DFT-r2SCAN predicts that the (110) surface of Cu8As (I4/mmm) (10.8 Å film) has a DOS within ~0.2 eV of E$_{F}$ of 0.315 states/eV per atom.

DFT-PBEsol predicts that the BaAg$_{2}$Ge$_{2}$ (100) surface (#139) (9.1 Å thick film) has a DOS within ~0.2 eV of E$_{F}$ of 0.432 states/eV per atom.

DFT-PBEsol gives a (100) slab of HfMn$_{2}$P$_{2}$ (about 8 Å thick, orientation given in the ordered crystal's axes, with rhenium in place of the outermost manganese) a DOS within ~0.2 eV of E$_{F}$ of 0.709 states/eV per atom.

DFT (LDA) predicts that Zr$_{2}$Co$_{2}$Au (#127) has a DOS within ~0.2 eV of E$_{F}$ of 0.934 states/eV per atom.

DFT-HSE06 gives the NiPS (100) surface (#29) (10.9 Å thick film) a DOS within ~0.2 eV of E$_{F}$ of 0.206 states/eV per atom.

DFT-HSE06 gives a (010) slab of Au$_{3}$In$_{5}$Sn (film thickness ~14 Å, {110}-oriented with respect to the parent cubic axes) a DOS within ~0.2 eV of E$_{F}$ of 0.356 states/eV per atom.

r2SCAN+SOC predicts that the VPtB (001) surface (#63) (7.3 Å thick film) has a DOS within ~0.2 eV of E$_{F}$ of 0.699 states/eV per atom.

DFT-HSE06 gives the Ti$_{6}$C$_{2}$N (100) surface (#136) (9.9 Å thick film) a DOS within ~0.2 eV of E$_{F}$ of 0.402 states/eV per atom.

DFT-r2SCAN predicts that a (10-10) film of PtAg5 (about 13 Å thick ({11-20} on the underlying hexagonal axes), with Cu for the outermost Ag) has a DOS within ~0.2 eV of E$_{F}$ of 0.295 states/eV per atom.

optPBE-vdW predicts that the (0001) surface of TaSn2 (P6222) (9.8 Å film) has a DOS within ~0.2 eV of E$_{F}$ of 1.017 states/eV per atom.

DFT-PBEsol gives Nb2Te3 (P21/m) a DOS within ~0.2 eV of E$_{F}$ of 0.475 states/eV per atom.

DFT (LDA) gives the Pt$_{4}$Pd$_{4}$Zn (110) surface (#139) (11.6 Å thick film) a DOS within ~0.2 eV of E$_{F}$ of 1.245 states/eV per atom.

DFT (LDA) gives the Rh$_{4}$Zn$_{3}$Sb (100) surface (#139) (8.6 Å thick film) a DOS within ~0.2 eV of E$_{F}$ of 0.486 states/eV per atom.

MS0 predicts that the CaIrSn (10$\bar{1}$0) surface (#189) (18.6 Å thick film) has a DOS within ~0.2 eV of E$_{F}$ of 0.460 states/eV per atom.

OFR2 gives SrMgAg (#129) a DOS within ~0.2 eV of E$_{F}$ of 0.679 states/eV per atom.

v2-sregTM gives the Zr$_{4}$CN (110) surface (#109) (5.4 Å thick film) a DOS within ~0.2 eV of E$_{F}$ of 0.872 states/eV per atom.

DFT-PBEsol gives the CaMg$_{2}$Ir (110) surface (#63) (11.7 Å thick film) (remark: doubtful) a DOS within ~0.2 eV of E$_{F}$ of 0.528 states/eV per atom.

r2SCAN+D3(BJ)-ATM+SOC gives the BaAg$_{2}$InSe$_{4}$ (100) surface (#121) (3.6 Å thick film) a DOS within ~0.2 eV of E$_{F}$ of 1.201 states/eV per atom.

DFT-HSE06 gives the TaNb$_{2}$Ge$_{2}$ (100) surface (#127) (3.4 Å thick film) a DOS within ~0.2 eV of E$_{F}$ of 0.682 states/eV per atom.

r2SCAN+SOC gives the TiWB$_{2}$ (010) surface (#26) (4.5 Å thick film) a DOS within ~0.2 eV of E$_{F}$ of 0.419 states/eV per atom.

DFT-PBEsol predicts that MgAu$_{2}$Sn (#225) has a DOS within ~0.2 eV of E$_{F}$ of 0.283 states/eV per atom, a mean magnitude of the group velocity on the Fermi surface of 11.15 10⁵ m/s, an elastic modulus C$_{11}$ of 93.68 GPa, an elastic modulus C$_{12}$ of 94.16 GPa and an elastic modulus C$_{44}$ of 12.76 GPa.

DFT-r2SCAN predicts that the MgAl$_{2}$B$_{6}$ (10$\bar{1}$0) surface (#191) (9.1 Å thick film) has a DOS within ~0.2 eV of E$_{F}$ of 0.196 states/eV per atom.

DFT-PBEsol predicts that a (110) thin film of ErPd₂Sn (thickness ~9 Å, La replacing the outermost Er atoms) (remark: doubtful) has a DOS within ~0.2 eV of E$_{F}$ of 1.479 states/eV per atom and a spin polarization near E$_{F}$ of -57.66 %.

DFT-PBEsol gives the MoPt$_{2}$ (001) surface (#71) (8.3 Å thick film) a DOS within ~0.2 eV of E$_{F}$ of 0.878 states/eV per atom.